DFT results

Crystal; System; Functional; Remark; Energy of the heaped or upright form less the flat-lying form [eV]
5-atom Cu cluster on the Rh(111) surface; without surface reaction; r²SCAN+rVV10; "this method missed its lab check; the slab's magnetism may be an artefact"; 0.99
a 6-atom Sb cluster on bare α-Al2O3(0001); unreacted with the surface; HSE06+D3(BJ)//r²SCAN+rVV10; "the same calculation in r2SCAN+rVV10 missed its lab check; the flat form isn't level"; -0.80
a 6-atom In cluster on bare TiN(100); unreacted with the surface; RPBE; "the same calculation in r2SCAN+rVV10 missed its lab check; a larger cell may hold a lower, longer shape"; 0.05
4-atom W cluster on the Ir(111) surface; without surface reaction; r²SCAN+rVV10; this method missed its lab check; 1.05
5-atom Ru cluster on the Mo(110) surface; without surface reaction; DFT (PBEsol); the same calculation in r2SCAN+rVV10 missed its lab check; 1.75
a 4-atom Au cluster on bare GaN(10-10); unreacted with the surface; rev-vdW-DF2; "the same calculation in r2SCAN+rVV10 missed its lab check; a larger cell may hold a lower, longer shape"; -0.08
5-atom molybdenum nucleus on α-cristobalite SiO₂(101) bearing 4.9 single (non-geminal) silanols per nm²; without surface reaction; rev-vdW-DF2; "the same calculation in r2SCAN+rVV10 missed its lab check; may include a change of the surface itself; rests on an intact structure that is metastable against reacting with the surface; the flat form isn't level"; -2.21
a 6-atom Ir cluster on Si(111), with one CH3 on each top Si atom; unreacted with the surface; rev-vdW-DF2; "the same calculation in r2SCAN+rVV10 missed its lab check; may include a change of the surface itself; a larger cell may hold a lower, longer shape; rests on an intact structure that is metastable against reacting with the surface; the flat form isn't level"; -0.71